Computed values

## LiAgAlGaS4 (space group No. 82)
HSE06 results
remark: doubtful: it includes the strain energy of another functional's geometry
mixing enthalpy with respect to I-42m LiAgAl2S4 and I-42m LiAgGa2S4: 0.586 meV/atom